DFT results

compound & symmetry & system & functional & remark & formation energy E_f [eV] \\
\hline
ThTa2O7 & P-1, #2 & neutral point defect V_O (site 4 of 7), 40-atom cell, from the pure elements & PBEsol & doubtful: it relaxed to a cell whose proportions differ from the given one's by over 8% & 5.74 \\
Pd3AgCu2 & P4/mmm, #123 & neutral point defect Cu_Pd (8-fold site), 24-atom cell, from the pure elements & r2SCAN+D3(BJ) & - & 0.00 \\
Na2LiRhCl6 & R3 & neutral Rh interstitial, 30-atom cell, from the pure elements & BEEF-vdW & doubtful: it includes the strain energy of another functional's geometry & 2.42 \\
Hf2GaC & R-3m, #166 & neutral point defect V_C, 28-atom cell, from the pure elements & PET-OMat-S (machine-learned potential) & - & 3.18 \\
ScCoAl5 & P4/mmm, #123 & neutral point defect V_Al (12-fold site), 28-atom cell, from the pure elements & HSE06 & doubtful: it includes the strain energy of another functional's geometry & 2.07 \\
BiSF & Pnma, #62 & neutral point defect H_i, 24-atom cell, from the pure elements & LDA & doubtful: it includes the strain energy of another functional's geometry & 0.97 \\
Sc4InAl2N7 & Cm & neutral In-on-Sc antisite (site 1 of 4), 42-atom cell, from the pure elements & r2SCAN-L & doubtful: it includes the strain energy of another functional's geometry & 4.67 \\
TaW5Mo2 & Pbam, #55 & neutral point defect V_Ta, 32-atom cell, from the pure elements & PET-MAD-S 1.6 (machine-learned potential) & - & 3.97 \\
CaRuO4 & I41, #80 & neutral point defect O_i, 24-atom cell, from the pure elements & PBEsol & - & 0.09 \\
TaCuAl6 & P4/mmm & neutral Al-on-Ta antisite, 32-atom cell, from the pure elements & HSE06 & doubtful: it includes the strain energy of another functional's geometry & 0.76 \\
TaNi6Ga & P4/mmm, #123 & neutral point defect Ni_Ga, 32-atom cell, from the pure elements & PBEsol & - & 1.80 \\
In5Ga2P6As & R3m & neutral As-on-Ga antisite (next to 1 As and 3 P), 42-atom cell, from the pure elements & HSE06 & doubtful: it includes the strain energy of another functional's geometry & 2.30 \\
Mg4Bi3 & I-43d, #220 & neutral point defect Bi_i, 28-atom cell, Bi-rich & PBEsol & - & 1.02 \\
Li2MgGeTe4 & I-4, #82 & neutral point defect V_Ge, 32-atom cell, from the pure elements & PBEsol & - & 2.49 \\
Ge9Si7 & Cm, #8 & neutral point defect V_Ge (site 4 of 9), 48-atom cell, Si-rich & r²SCAN & - & 3.44 \\
Ti2AlC & R-3m, #166 & neutral point defect V_Ti, 28-atom cell, from the pure elements & PBEsol & - & 5.24 \\
Hf2ZrN & Pnna, #52 & neutral point defect V_N, 32-atom cell, from the pure elements & PET-OMat-S (machine-learned potential) & - & 3.89 \\
ScAl2B3N6 & Cm, #8 & neutral point defect B_i, 36-atom cell, from the pure elements & HSE06 & doubtful: it includes the strain energy of another functional's geometry & 0.64 \\
LaIrCu & C2/m, #12 & neutral point defect H_i, 36-atom cell, from the pure elements & BLYP & doubtful: it includes the strain energy of another functional's geometry & 0.44 \\
Pb3Hf2TiO9 & P3m1, #156 & neutral point defect Ti_Pb (site 1 of 3), 30-atom cell, from the pure elements & HSE06 & doubtful: it includes the strain energy of another functional's geometry & -1.22 \\
Mg3Ag4Al & R-3m, #166 & neutral point defect Al_Ag (next to 6 Ag, 1 Al and 7 Mg), 32-atom cell, from the pure elements & r²SCAN & - & 0.70 \\
MgZnO2 & Pmc21 & neutral Mg interstitial, 32-atom cell, from the pure elements & AM05 & doubtful: it includes the strain energy of another functional's geometry & 1.83 \\
zirconium(I) chloride (ZrCl) & - & neutral point defect V_Zr in a sheet, 36-atom cell, Zr-rich & SOGGA & doubtful: it includes the strain energy of another functional's geometry & 3.05 \\
RhZn15 & P312, #149 & neutral point defect H_i, 48-atom cell, Rh-rich & r2SCAN+SOC & doubtful: it includes the strain energy of another functional's geometry & 0.78 \\